Calculated properties

When Mn₄Co₈PbSb₃ in #221 is calculated with SevenNet-0 (machine-learned potential), the bulk modulus is 184 GPa. We ran r2SCAN meta-GGA on the (010) surface of HgGeSe in P21/m (7.9 Å film) and found that its VBM depth below vacuum is 4.55 eV. When a (0001) film of Fe2Co2Ge (about 12 Å thick (on the ordered crystal's own axes), with Ru for the outermost Fe) is calculated with HSE06 hybrid DFT, the work function is 4.02 eV. When a (110) film of BaPdS2 (about 11 Å thick, with Sr for the outermost Ba) is calculated with WC, the computed band-gap energy is 0.55 eV. When Mg₂SnGeN₄ in #31 is calculated with HSE06 hybrid DFT, the computed width of the largest electronic gap close to EF is 2.759 eV and the computed ε(lowest unoccupied) − ε(highest occupied) is 2.759 eV. We ran optB88-vdW on In substituting for Si (site 5 of 5) in PtNi3Si5 in P3m1 (1 in 20) (remark: doubtful: it includes the strain energy of another functional's geometry) and found that its substitutional energy is 1.35 eV. We ran r2SCAN+SOC on a neutral Si antisite on the Cu site in ZrTiCu₂Si₄ in #99 (32 atoms/cell) and found that its electronic density of states near the Fermi level (within about 0.4 eV) is 0.246 states/eV per atom. When the (100) surface plane of Ni₃B in #63 (6.8-Å-thick slab) is calculated with DFT (PBEsol), the work function is 4.89 eV. We ran r2SCAN+D4 on the (112̄0) surface plane of CdAlSbSe in #160 (10.8-Å-thick slab) and found that its VBM depth below vacuum is 5.41 eV. We ran HSE06 hybrid DFT on the (100) surface plane of LaVO₄ in #125 (11.5-Å-thick slab) and found that its surface energy γ is 0.40 J m-2. We ran DFT (PBEsol) on a Hf substitutional on Y in YNi₂Zn₃ in #191 (substitution level 1/6) and found that its substitutional energy is 0.63 eV. When an Ag substitutional on Au in Sr₂CoAuN in #123 (substitution level 1/6) is calculated with r2SCAN meta-GGA, the unit-cell edge length a is 5.403 angstrom, the unit cell dimension c is 3.526 angstrom, the doped-site bond distance d_avg, averaged over the 14 nearest neighbours is 3.446 angstrom and the volume change per atom is 0.237 %. We ran HSE06 hybrid DFT on a neutral vacant Cl site (next to 1 Mn) in Fr₂MnCl₄ in #139 (28-atom supercell, elemental reference states) and found that its formation energy is 4.39 eV. We ran DFT (PBEsol) on a neutral vacant Ti site (site 1 of 2) in Ti₄SnBiN₂ in #187 (32 atoms/cell) and found that its electronic density of states near the Fermi level (within about 0.4 eV) is 0.618 states/eV per atom. When a sheet of HfZrS2Se2 in C2/m (3 layers) is calculated with r2SCAN+D3(BJ), the cleavage energy is 0.35 J m-2. When the (110) surface of PdAl2 in Fm-3m (18.7 Å film) is calculated with rMGGAC, the work function is 4.40 eV.